DFT results

With r2SCAN+rVV10, we obtain for AsPSe3 in P21/c a net spin moment of 0.00 μB/atom.
Calculations on monoclinic LiMg2ZnInO5 in Cm with r²SCAN yield a net spin moment of 0.00 μB/atom.
Calculations on monoclinic Sc6Cu2O in P21/c with r2SCAN+rVV10 yield a net spin moment of 0.00 μB/atom.
Calculations on orthorhombic Ce2O(PO4)2 in Cmce with r2SCAN+U yield a net spin moment of 0.00 μB/atom.